Computed values

PBEsol ΔSCF on r2SCAN+rVV10 geometries predicts that a surface Al atom (bonded to 6 Ni and 4 Al, and to Cl of the adsorbate; level with the adsorbate-free surface's top heavy atom) beside reacted SiHCl3 (split into Cl2HSi (on Ni) and Cl (on Al and Ni)) on bare NiAl(110) surface (coverage 1.08 per nm²) (remark: its lab check passed, but had no case like this; its calibration, in a metal, may not carry over; other products may be lower) has a binding energy of the Al 2p3/2 photoemission line (zero at the Fermi level, calibrated using one measured line) of 72.95 eV.